When a sheet of CdZnI4 is calculated with PBE, the EA is 4.0 eV. We ran PBEsol on a two-dimensional crystal of W3S4Se2 (biaxial in-plane strain ε = +4.5%) (remark: doubtful) and found that its EA is 4.2 eV. When a two-dimensional crystal of tin disulfide (uniaxial Δa/a_0 = +4%, with a the shortest lattice vector) is calculated with PBE, the EA is 5.5 eV. When a two-dimensional crystal of ordered AlSe0.5S0.5 (biaxial in-plane strain ε = +1%) is calculated with r²SCAN, the EA is 3.9 eV. We ran PBE on a sheet of ScSbSTe2 (remark: doubtful) and found that its EA is 4.8 eV. When a sheet of GaI3 is calculated with HSE06+D3(BJ), the EA is 4.6 eV. We ran RPBE on a two-dimensional crystal of ZrSSe and found that its EA is 5.0 eV. When a sheet of GeSe (-1.5% biaxial strain in its plane) is calculated with PBEsol, the EA is 3.4 eV. When a two-dimensional crystal of NiO8Cl2 (biaxial in-plane strain ε = +1%) is calculated with HSE06, the EA is 4.5 eV. We ran PBE on a two-dimensional crystal of ZnSn2O3 and found that its EA is 2.9 eV. We ran r²SCAN on a two-dimensional crystal of CdTeMoO6 (in-plane uniaxial ε = -3%, ⊥ shortest lattice translation) and found that its EA is 4.8 eV. We ran PBEsol on a two-dimensional crystal of CdPb5O6 (uniaxial strain of +1% in the sheet plane, transverse to the shortest primitive vector, no Poisson relaxation) and found that its EA is 2.3 eV.